Relaxed structures from a DFT study of F on O's site next to Hf on Y's site in Y2O3 (Ia-3); on the Y site with 6 O at a mean 2.28 Å

They can include metastable forms, forms that only their symmetry keeps from distorting, and reference structures, such as a clean host or a free molecule. Many lattices were held, and may come from another functional. Learned potentials proposed many of the starting structures, and made any amorphous part.

A supercell with the defect (1 F, 1 Hf, 95 O and 63 Y atoms, charge -2, net moment 2 μB), relaxed in HSE06:
160
Lattice="0 -10.6089 -10.6089 -10.6089 10.6089 0 10.6089 0 -10.6089" pbc="T T T"
O 6.797 -6.678 -20.188
O 9.554 -9.101 -19.859
O 1.377 -0.99 -19.837
Y 7.617 -5.285 -18.592
Y -2.32 0.004 -18.585
Y 5.316 -2.652 -18.218
Y -0.008 2.667 -18.223
O 9.23 -6.332 -17.407
O 3.911 -4.239 -17.421
O 1.394 1.138 -17.43
O 6.365 -6.788 -17.311
O -1.139 -1.508 -17.338
O 0.996 -3.944 -17.249
O 6.81 -3.915 -16.974
O -1.479 1.368 -16.991
O 3.909 -1.381 -16.883
Y 2.554 -2.905 -15.991
Y 0.078 -0.09 -16.027
Y 5.3 -10.592 -15.904
Y 7.967 -7.625 -15.921
Y 5.302 -5.286 -15.914
Y -2.651 -2.306 -15.92
Y 2.648 2.313 -15.913
Y 0.06 -5.417 -15.85
O 3.97 -6.715 -14.907
O 9.119 -3.926 -14.87
O -3.793 1.36 -14.873
O -1.382 -3.838 -14.766
O 1.361 -1.459 -14.725
O 1.059 1.455 -14.559
F 1.435 -6.615 -14.485
O 4.195 -3.83 -14.534
O -4.247 -1.501 -14.519
O 6.355 -1.501 -14.52
O -1.33 -1.072 -14.507
O -1.025 3.815 -14.545
O 3.916 -9.562 -14.414
O 6.732 -6.347 -14.433
O 3.92 1.039 -14.407
Y 5.349 -7.973 -13.62
Hf -0.166 -2.52 -13.483
Y 2.972 -5.367 -13.282
Y -2.297 -5.301 -13.264
Y 2.291 -0.016 -13.269
Y -2.295 5.303 -13.262
Y -2.942 -0.092 -13.195
Y 7.616 0 -13.25
Y 0.077 -7.883 -12.968
Y 5.281 -2.681 -12.924
Y -5.317 -2.645 -12.9
Y 0.007 2.646 -12.938
O 6.694 -4.265 -12.1
O -3.906 -4.247 -12.107
O 3.911 -1.059 -12.101
O -6.714 -1.047 -12.095
O -1.39 1.115 -12.128
O 1.386 4.253 -12.111
O 4.276 -6.813 -11.992
O -0.953 -3.82 -12.044
O 1.01 -1.565 -12.038
O -4.248 1.46 -11.977
O 6.34 1.487 -11.988
O 4.26 3.814 -11.99
O -1.04 6.802 -11.991
O 1.434 -6.343 -11.944
O 1.5 -9.213 -11.681
O -1.465 -6.657 -11.658
O 1.477 1.343 -11.674
O -1.486 3.94 -11.655
O 3.842 -3.95 -11.636
O -3.926 -1.384 -11.598
O 6.788 -1.385 -11.645
Y -2.596 -2.935 -10.688
Y -0.094 -0.073 -10.687
Y 2.658 -7.621 -10.572
Y -5.292 -5.287 -10.604
Y 0.043 -5.291 -10.611
Y -7.972 -2.288 -10.616
Y 2.644 -2.34 -10.637
Y -5.347 0.012 -10.588
Y 5.296 -0.009 -10.612
Y -2.658 2.312 -10.615
Y 7.97 2.322 -10.634
Y 2.641 2.983 -10.623
Y -5.298 5.295 -10.612
Y -0.001 5.319 -10.603
Y -2.634 7.612 -10.594
O 3.806 1.374 -9.568
O -3.804 3.922 -9.551
O 1.495 6.702 -9.557
O -1.479 9.243 -9.579
O 1.507 -3.918 -9.532
O -1.511 -1.385 -9.499
O -6.814 1.368 -9.521
O -1.063 1.467 -9.259
O 1.032 3.805 -9.276
O 1.054 -6.782 -9.188
O -4.253 -3.803 -9.243
O -6.378 -1.504 -9.203
O 4.251 -1.502 -9.233
O 1.365 -1.051 -9.163
O -4.249 6.793 -9.218
O -1.371 -4.239 -9.145
O -3.936 1.047 -9.109
O 6.674 1.051 -9.133
O -6.673 4.26 -9.104
O 3.927 4.25 -9.138
O -1.369 6.349 -9.112
Y 0.001 -2.646 -8.3
Y -5.319 2.633 -8.289
Y 5.297 2.653 -8.3
Y 0.079 8.017 -8.245
Y -2.313 0.001 -7.952
Y 2.98 0.003 -7.959
Y -2.978 5.307 -7.952
Y 2.304 5.297 -7.968
Y 2.31 -5.303 -7.945
Y -7.67 -0.08 -7.885
Y 0 2.632 -7.645
Y -5.309 7.962 -7.611
O -3.908 -1.036 -6.781
O 1.367 1.027 -6.794
O -1.368 4.245 -6.771
O -6.677 6.353 -6.792
O -3.951 9.569 -6.795
O 1.047 -3.807 -6.678
O -1.047 -1.508 -6.675
O -6.345 1.482 -6.657
O 4.245 1.495 -6.681
O -4.272 3.819 -6.683
O 1.502 3.869 -6.485
O 3.805 -1.381 -6.351
O -1.496 1.376 -6.357
O -9.115 3.952 -6.326
O -3.8 6.675 -6.331
Y -0.002 -5.301 -5.308
Y -2.654 -2.305 -5.301
Y -5.285 0.004 -5.291
Y -0.004 -0.017 -5.311
Y -2.675 2.988 -5.31
Y -5.306 5.305 -5.3
Y -7.956 7.605 -5.304
Y 2.607 2.362 -5.247
O 1.485 -1.412 -4.275
O -6.798 3.926 -4.256
O -3.811 1.382 -4.238
O 1.005 1.384 -3.923
O -1.185 3.799 -3.913
O -6.354 6.796 -3.923
O -1.389 -1.056 -3.81
O -3.956 4.279 -3.806
O -9.228 6.34 -3.811
Y -0.003 -2.657 -3.01
Y -5.311 2.654 -2.994
Y 2.288 -0.01 -2.666
Y -7.607 5.303 -2.649
O -1.379 1.086 -1.526
O -9.582 9.12 -1.411
O -6.795 6.682 -1.047
Y -0.011 0.023 -0.04

A supercell with the defect (1 F, 1 Hf, 95 O and 63 Y atoms, charge -2), relaxed in HSE06:
160
Lattice="0 -10.6089 -10.6089 -10.6089 10.6089 0 10.6089 0 -10.6089" pbc="T T T"
O 6.803 -6.685 -20.192
O 9.566 -9.112 -19.848
O 1.368 -1.039 -19.722
Y 7.62 -5.269 -18.611
Y -2.306 0.005 -18.582
Y 5.306 -2.659 -18.229
Y 0 2.664 -18.218
O 9.24 -6.332 -17.418
O 3.921 -4.241 -17.401
O 1.39 1.061 -17.417
O 6.369 -6.783 -17.318
O 1.04 -3.827 -17.251
O -1.05 -1.484 -17.335
O 6.813 -3.911 -16.974
O -1.486 1.386 -16.986
O 3.79 -1.359 -16.922
Y 0.011 -0.001 -15.95
Y 7.959 -7.613 -15.921
Y 5.321 -5.302 -15.92
Y 2.611 -2.971 -15.88
Y -2.639 -2.298 -15.92
Y -5.296 0.021 -15.896
Y 5.301 -0.006 -15.903
Y 2.654 2.309 -15.912
Y 0.088 -5.39 -15.827
O 3.981 -6.723 -14.907
O 9.123 -3.923 -14.871
O -3.801 1.375 -14.902
O -1.376 -3.818 -14.764
O 1.377 -1.409 -14.827
O 1.047 1.486 -14.556
F 1.44 -6.661 -14.478
O 4.229 -3.835 -14.53
O -4.243 -1.511 -14.518
O 6.338 -1.496 -14.525
O -1.344 -1.032 -14.532
O -1.025 3.822 -14.546
O 3.913 -9.569 -14.412
O 6.736 -6.344 -14.43
O 3.917 1.042 -14.418
Y 5.364 -7.99 -13.621
Hf -0.247 -2.473 -13.434
Y 2.973 -5.386 -13.29
Y -2.289 -5.304 -13.259
Y 2.294 -0.017 -13.278
Y 7.615 0.001 -13.256
Y -2.291 5.305 -13.266
Y -2.908 -0.157 -13.136
Y 0.079 -7.893 -12.964
Y -5.315 -2.65 -12.894
Y 5.287 -2.68 -12.914
Y 0.008 2.658 -12.926
O -3.901 -4.253 -12.111
O 6.697 -4.263 -12.101
O 1.055 -1.553 -12.074
O -6.729 -1.051 -12.088
O 3.922 -1.054 -12.11
O -1.393 1.157 -12.132
O 1.388 4.263 -12.103
O 4.292 -6.827 -11.983
O -0.923 -3.892 -12.05
O -4.244 1.453 -11.97
O 6.348 1.486 -11.993
O 4.258 3.809 -11.992
O -1.039 6.804 -11.99
O 1.437 -6.353 -11.946
O 1.505 -9.225 -11.659
O -1.462 -6.686 -11.66
O 6.79 -1.386 -11.652
O 1.482 1.347 -11.692
O -1.489 3.955 -11.65
O 3.849 -3.954 -11.641
O -3.979 -1.398 -11.566
Y -2.533 -2.891 -10.762
Y -0.137 -0.116 -10.733
Y 2.665 -7.61 -10.58
Y -5.278 -5.283 -10.6
Y 0.041 -5.305 -10.603
Y -7.966 -2.298 -10.602
Y 2.64 -2.343 -10.647
Y -5.34 0.017 -10.603
Y 5.296 -0.009 -10.611
Y -2.654 2.316 -10.614
Y 7.973 2.311 -10.631
Y 2.642 2.975 -10.622
Y -5.299 5.294 -10.617
Y 0.005 5.304 -10.616
Y -2.651 7.608 -10.612
O 3.812 1.371 -9.569
O 1.484 6.691 -9.559
O -1.489 9.231 -9.58
O 1.513 -3.93 -9.532
O -1.517 -1.386 -9.457
O -6.809 1.386 -9.519
O -3.801 3.93 -9.547
O -1.079 1.469 -9.254
O 1.035 3.808 -9.273
O 1.067 -6.8 -9.18
O -1.362 -4.238 -9.154
O -4.291 -3.818 -9.223
O -6.384 -1.486 -9.206
O 4.257 -1.502 -9.237
O 1.365 -1.07 -9.172
O -4.248 6.795 -9.22
O 6.683 1.043 -9.13
O -3.943 1.054 -9.104
O -6.667 4.267 -9.105
O 3.926 4.251 -9.131
O -1.377 6.35 -9.121
Y -0.002 -2.647 -8.297
Y -5.299 2.656 -8.292
Y 5.3 2.652 -8.298
Y 0 7.949 -8.299
Y 2.974 -0.001 -7.965
Y 2.317 5.307 -7.964
Y 2.315 -5.303 -7.945
Y -7.612 0 -7.946
Y -2.32 0.005 -7.949
Y -2.982 5.305 -7.946
Y -0.002 2.637 -7.648
Y -5.306 7.965 -7.611
O -3.941 -1.038 -6.778
O 1.368 1.036 -6.79
O -1.36 4.263 -6.775
O -6.669 6.351 -6.789
O -3.922 9.562 -6.795
O 1.055 -3.813 -6.674
O -1.054 -1.511 -6.661
O -6.34 1.498 -6.668
O 4.245 1.493 -6.682
O -4.263 3.827 -6.682
O 1.502 3.901 -6.481
O 3.81 -1.383 -6.356
O -1.491 1.381 -6.349
O -9.114 3.929 -6.33
O -3.791 6.681 -6.331
Y -0.001 -5.302 -5.309
Y -2.66 -2.306 -5.302
Y -0.004 -0.019 -5.311
Y -2.664 2.994 -5.31
Y -5.3 5.311 -5.293
Y -7.952 7.604 -5.302
Y 2.607 2.361 -5.244
O 1.485 -1.419 -4.264
O -3.821 1.375 -4.255
O -6.795 3.923 -4.261
O 1.001 1.368 -3.914
O -1.169 3.812 -3.918
O -6.356 6.79 -3.92
O -1.392 -1.059 -3.806
O -3.95 4.271 -3.808
O -9.229 6.336 -3.808
Y -0.002 -2.657 -3.005
Y -5.308 2.654 -2.997
Y 2.288 -0.016 -2.66
Y -7.604 5.301 -2.646
O -1.369 1.056 -1.507
O -9.583 9.115 -1.376
O -6.801 6.681 -1.038
Y -0.002 0.017 -0.018
